DFT results

* amorphous SiO$_{2}$ with 4.1 OH groups/nm², C atom (in CH3In; bonded to 3 H and In) of the adsorbed product of the step O-H* + O-InMe2* → (O)2InMe* + CH4 (earlier: InMe3 binds at O-H and loses Me as CH4), coverage 0.69 per nm²: r²SCAN on r²SCAN+rVV10 geometries (remark: one small patch, and a learned potential made the glass; the surface is metastable, as it has a lower form; the product may have lower forms) ground-state q$_{Bader}$(C) -0.34 e, Bader charge on core-ionised C, counting the hole's positive charge -1.22 e, number of electrons gained by the adsorbate on core-hole formation from Bader analysis, which overestimates the charge transfer 0.23
* EtSH adsorbed on hydroxylated β-Ga2O3(010), with 5.8 terminal OH and 5.8 bridging OH per nm², coverage 0.73 per nm², intact: r²SCAN+rVV10 surface preparation energy (distortion to the adsorption geometry) 0.38 eV, adsorbate contribution to the deformation energy 0.02 eV, interaction term of the adsorption energy, with adsorbate and surface in their deformed geometries -1.28 eV, nonlocal vdW term of the adsorption energy -0.35 eV
* Mo (space group Im$\bar{3}$m), F–vacancy complex, F next to 5 Mo, including the vacancy's formation, F taken from HF with release of H2: RPBE on rescaled r²SCAN geometries (remark: not checked against measurements) solution energy E$_{sol}$ excluding zero-point energy 4.12 eV, solution energy including r2SCAN zero-point energy 4.05 eV
* otherwise hydrogen-covered silicon (110) surface, reaction GeH4(g) → GeH3* + H* (dissociative adsorption) at two bonded surface atoms (bare Ge and bare Ge), 1.25 nm² cell: HSE06-D3(BJ)//r²SCAN+rVV10 with a CCSD(T) cluster correction (remark: r2SCAN+rVV10 missed its lab check on barriers) E$_{a}$ from the adsorbed state 0.88 eV, saddle-point energy relative to the separated reactants 0.54 eV, reverse activation barrier E$_{a}$(rev) 2.53 eV, overall reaction barrier, maximum energy rise from any state to a subsequent state 0.88 eV
* wurtzite AlN (space group P63mc), Au on Al's site, charge +1, 3 unpaired electrons, no free-carrier scattering, averaged over directions: r²SCAN + T-matrix and Boltzmann transport (remark: this method missed its lab check on dopants that give free carriers; the defect's scattering is probably a little low; leaves out scattering by the defect's spin or reorientation) threshold defect concentration (10% decrease in lattice thermal conductivity κ$_{lat}$, 300 K) 1.9e+18 cm⁻³, threshold defect concentration (50% decrease in lattice thermal conductivity κ$_{lat}$, 300 K) 4.2e+19 cm⁻³
* bare (10$\bar{1}$0) face of GaN: HSE06 ΔSCF on r²SCAN+rVV10 geometries (remark: its lab check passed, but had no case like this) N 1s binding energy (interior line, about 5 Å deep, referenced to the vacuum level, calibrated to one measured line) 401.79 eV
* Pt(111) with a terrace Cl coverage of 3.7 nm⁻², etch step *PtCl2 + *Cl → PtCl3(g) (the Pt is an adatom, and takes Cl from the terrace), 1.07 nm² cell: r²SCAN+rVV10 (remark: not checked against measurements; its electronic state is in doubt; the open-shell product is less sure) ΔE$_{rxn}$ including desorption of the products 4.13 eV, E$_{des}$ of the gaseous product 4.22 eV, desorption energy of the gas-phase product from its most stable adsorbed configuration found 4.28 eV
* B atom occupying an interfacial Si site in the CoSi$_{2}$(111)/3C-SiC(111) coincidence structure (both slabs Si-terminated), one solute atom per 1.10 nm², matched at 9:13 surface cells, rotated by 13.9°, SiC strained by 1.5% and 1.5%: RPBE (remark: the same calculation in r2SCAN missed its lab check; an idealized interface, with no sites tried inside the SiC; includes a transfer of charge that parted faces wouldn't have) solute-induced change in the work of separation per solute atom in the Rice-Wang model, solute on the SiC side after fracture (negative = embrittling) 0.49 eV